Ta2C (space group P-3m1), Fe on C's site by RPBE on r2SCAN geometries => Fe magnetic moment 0 Bohr magnetons
WC (tungsten carbide) (space group P-6m2, #187), cleavage along the (01-12) plane, WC-type, cleaved between atomic layers 0.41 Å apart to give C- and W-terminated surfaces by r2SCAN meta-GGA (remark: r2SCAN probably overstates the clean faces' magnetism) => cleavage stress σ at an opening of 1.05 Å (unrelaxed) 57.2 GPa, cleavage stress σ at an opening of 1.4 Å (unrelaxed) 33.5 GPa, cleavage stress σ at an opening of 1.9 Å (unrelaxed) 14.8 GPa, cleavage stress σ at an opening of 2.6 Å (unrelaxed) 5.58 GPa, cleavage stress σ at an opening of 3.6 Å (unrelaxed) 1.42 GPa
Si dangling bond with two Si and one O back bonds near the Si(001)/HfO2 interface, 0.6 Å into the Si from interface 2, the lower (001) face of Si against HfO2, total charge 0, reaction: among the atoms of Si• + HF, a step that breaks Hf-F and O-Hf and forms Si-F by HSE06 hybrid DFT (remark: one path at one site in one model; the reactants have a lower arrangement; not checked against measurements) => IS energy referenced to the separated reactants, neutral dangling bond and gas-phase HF -0.41 eV
tetragonal strontium titanate (space group I4/mcm, #140), Au replacing Ti (Au_{Ti}), charge state -1 by r2SCAN meta-GGA (remark: such values missed their lab check) => average initial-state O 1s core-level shift (CLS, binding-energy scale) from pristine bulk for 2 atoms in the shell 2.0 Å from the defect center, lower in value of the shell's 2 environments 0.56 eV, initial-state O 1s core-level binding energy shift relative to the pristine crystal, averaged over 2 atoms at 2.0 Å from the defect center (higher value of 2 inequivalent site types at that distance) 0.65 eV, mean initial-state O 1s binding energy shift of 2 atoms at 2.3 Å from the defect centre, relative to the pristine crystal -0.40 eV
short-circuited Ru(0001)/HfO2(111)/Ru(0001) capacitor with a polar Pca2_1 film, 6 cation planes thick, hcp Ru strained to fit the film, abrupt single-domain model, polarization counted from cubic fluorite, with 1/2 N added for each outermost cation at its top interface by r2SCAN+rVV10 (remark: not checked against measurements; such voltages were far off in lab checks, mostly with the wrong sign) => built-in potential difference at zero D field (electron SBH, top minus bottom) 0.25 V
a-SiO2 with 2.1 OSiMe3/nm² and 2.1 OH/nm², etch step (*O)3Si(OH) + HF(g) + HF(g) → (*O)2SiF(OH) + *OH + HF(g) (HF breaking the Si-O back bond, with a second HF as the proton's relay), surface Si with pre-reaction bonds to O of 1.60, 1.61, 1.62 and 1.65 Å, of which the 1.60 Å one breaks, lateral cell area 1.45 nm² by HSE06-D3(BJ)//r2SCAN+rVV10 with a ωB97M-V cluster correction (remark: r2SCAN+rVV10 missed its lab check on barriers; a better way to the gas may need less; a higher saddle may lie on the way; one patch of a glass that a learned potential made; one site of one small amorphous model) => overall Ea (max. rise from any state to a later one, incl. desorption) 1.52 eV
(1 0 0)-oriented ZnCu surface (space group Pm-3m, #221), 17.5 Å thick slab with Zn- and Cu-terminated faces, cleaved between planes 1.46 Å apart, relaxed in a (1×1) surface cell by r2SCAN meta-GGA => work function Φ (on the side cut with Zn outermost) 3.90 eV, work function Φ (on the side cut with Cu outermost) 4.38 eV
NiAl (space group Pm-3m), randomly placed V atoms on Al sites, 11.8 per 100 lattice sites, or 24% of the Al sites, begun with parallel moments by DFT (PBEsol) => root mean square deviation (RMSD) of atomic positions from the lattice sites 0.08 angstrom, maximum principal strain of any cell against the equal-volume ideal crystal, uncertainty up to 2 percentage points 1.7 %
uncovered (110) face of molybdenum, band of the rock of CH3 bonded to three Mo (the higher in wavenumber of 2 such; one mode per cell) at the reacting site before the step Me* + H* → CH4 (earlier: CH4 dissociates at a bond to H), cell area 1.1 nm² by rev-vdW-DF2 (remark: such values missed their lab check in r2SCAN+rVV10) => ν̃_harm 571 1/cm
CCHCHC* on Al-terminated Ni2Al3(10-11) by rev-vdW-DF2 => d_min(C–Al), adsorbate C to surface Al 1.96 angstrom, d_min(C–Ni), adsorbate C to surface Ni 2.25 angstrom, longest C–C bond in the adsorbed species 1.48 angstrom, C-H bond length of the adsorbed species 1.10 angstrom
TaN(100) (cubic, clean, distorted), Mo atom (in ClMoO2; bonded to 2 O and Cl, and to N and Ta of the surface) of the adsorbed product of the step MoO2Cl2 → MoO2Cl* + Cl*, surface coverage 0.65 nm⁻² by r2SCAN on r2SCAN+rVV10 geometries (remark: the thin slab distorts; the surface is metastable, as it has a lower form; the program warned about the relaxation's electronic state; the product may have lower forms) => atoms-in-molecules (AIM) charge on Mo in the ground state 1.40 e, QTAIM charge of Mo in the presence of the core hole, including the hole's charge 1.03 e, screening electrons gained by the adsorbate with the core hole (Bader count, which overstates charge transfer) 1.19
a shorted capacitor of polar (Pca21) Hf0.5Zr0.5O2 (001) on Ti-ended TiN(111) and under Al(111), 8 cation planes thick, ordered alloy, rock-salt TiN and fcc Al strained to fit the film, abrupt single-domain model, polarization counted from cubic fluorite, at the top electrode by RPBE on r2SCAN+rVV10 geometries (remark: the same calculation in r2SCAN+rVV10 missed its lab check; the top electrode is strained by up to 6.9%; an electrode reconstructed; includes any change in the interface's bonding) => electron barrier change ΔΦn upon polarization switching (away from the electrode minus toward it) -0.43 eV